* Co3AlSi5 (No. 15), (110) surface, d_slab = 9.7 Å: DFT (PBEsol) density of states N(E) averaged over approximately E_F ± 0.2 eV 0.597 states/eV per atom
* ZrSSe (No. 156), As_Se defect (site 4 of 4), x_As = 25%: rVV10 (remark: doubtful) net spin magnetisation per cell 0.093 μ_B, max. atomic spin moment m_s 0.051 μ_B
* PdTaF6, O_F defect (site 1 of 2) in a sheet, 1 out of 24: r²SCAN+rVV10 work function 6.19 eV
* CaLa2ZrO6 (No. 14): MACE-MPA-0 (machine-learned potential) lowest q = 0 optical phonon frequency ν_opt (minus sign if imaginary) 61.34 cm-1
* Co4Pt3Mn2 (No. 12): DFT (r2SCAN) (remark: doubtful: it relaxed to a cell whose proportions differ from the given one's by over 8%) magnetization M 1.82 μB per atom
* Sc2Cu3Ga (No. 166), Si_Ga defect, 1 out of 4: DFT (PBEsol) density of states N(E) averaged over approximately E_F ± 0.4 eV 0.815 states/eV per atom
* TiPd2, (001)-oriented slab, thickness of about 9 Å, with substitution of the outermost Pd by Au: DFT (r2SCAN) density of states N(E) averaged over approximately E_F ± 0.2 eV 0.881 states/eV per atom
* Mg2LaZn2 (No. 139), (100) surface, d_slab = 6.5 Å: DFT (r2SCAN) E_surf 1.00 J/m2
* Mg4Zn3 (No. 191), He_i[0] defect, periodic cell with 42 atoms: v2-sregTM density of states N(E) averaged over approximately E_F ± 0.4 eV 0.312 states/eV per atom
* SrMg2InGe (No. 107), V_Sr[0] defect, periodic cell with 25 atoms: DFT (r2SCAN) density of states N(E) averaged over approximately E_F ± 0.4 eV 0.254 states/eV per atom
* ScAg2Zn (No. 99), (110) surface, d_slab = 4.7 Å: DFT (LDA) (remark: doubtful: it includes the strain energy of another functional's geometry) E_surf 1.42 J/m2
* KNaAl2Si2 (P4mm), neutral Al vacancy, 48-atom cell: AM05 (remark: doubtful) net spin magnetisation per cell 0.496 μ_B, max. atomic spin moment m_s 0.024 μ_B
* Ti4Ir2Co (No. 166), Co_Ir[0] defect, 28-atom cell, chemical potentials of the pure elements: PET-OMat-S (machine-learned potential) formation energy 1.22 eV
* WPt3Cu2 (No. 123): r²SCAN-L calculated band gap 0.00 eV
* ordered In0.25Ga0.5Al0.25P (No. 82), Cd_Al defect, 1 out of 4: hybrid DFT (HSE06) calculated widest DOS gap near the Fermi level E_F 2.110 eV, calculated energy separation between the highest filled and lowest empty states 0.000 eV
* YNiGe2 (Cmcm), (001) surface, 4.1 Å film: hybrid DFT (HSE06) work function 4.44 eV
* Ta2WAl (No. 123), (110) surface, d_slab = 7.0 Å: r²SCAN+SOC calculated band gap 0.00 eV
* AgCuIn2Te3S (No. 8): hybrid DFT (HSE06) calculated band gap 0.65 eV
* RhZn8 (No. 139): PET-MAD-S 1.6 (machine-learned potential) (remark: doubtful: it relaxed to a cell whose proportions differ from the given one's by over 8%) Hill shear modulus 23.16 GPa, VRH Young's modulus 64.43 GPa, C11 107.4 GPa, C12 96.09 GPa, C13 92.55 GPa, C33 110.2 GPa
* CoCu5Al (No. 107), (100) surface, d_slab = 3.9 Å: PBEsol+DMFT max. long-lived d moment (PM state) 1.780 μ_B, largest instantaneous d-shell magnetic moment 1.934 μ_B
* TaMoN (No. 129), La_Ta defect, x_La = 12.5%: hybrid DFT (HSE06) density of states N(E) averaged over approximately E_F ± 0.4 eV 0.203 states/eV per atom
* RuNi2Pt2Pd (No. 119): N12 density of states N(E) averaged over approximately E_F ± 0.4 eV 1.535 states/eV per atom, max. atomic spin moment m_s 0.000 μ_B
* BaSr2PbO5 (No. 111): hybrid DFT (HSE06) crystallographic density D_x 5.697 g/cm^3, mean NN distance 2.299 angstrom, lattice parameter a 5.512 angstrom, c-axis length 5.754 angstrom, average nearest-neighbor distance around Ba (CN = 6) 2.713 angstrom, average nearest-neighbor distance around Sr (CN = 6) 2.617 angstrom
* Ir27AuRh4 (Cmmm): r²SCAN+SOC density of states N(E) averaged over approximately E_F ± 0.4 eV 0.964 states/eV per atom